Calculated properties

Al diffusion along the coincidence interface of Rh(111) with Si-terminated 3C-SiC(111), matched at 4:3 surface cells, rotated by 30°, SiC strained by 0.7% and 0.7%
functional: RPBE
remark: the same calculation in r2SCAN missed its lab check; an idealized interface
energy of the substitutional Al above the most stable state of Al there: 0.00 eV
energy of the pair of substitutional Al and a vacancy on Rh sites above the most stable state of Al there: 1.29 eV

Al diffusion along the Σ5 (001) twist grain boundary in fcc Rh
functional: RPBE
remark: the same calculation in r2SCAN missed its lab check
energy of the substitutional Al above the most stable state of Al there: 0.00 eV
energy of the pair of substitutional Al and a vacancy on Rh sites above the most stable state of Al there: 1.03 eV
energy of the Al interstitial or interstitialcy above the most stable state of Al there: 1.14 eV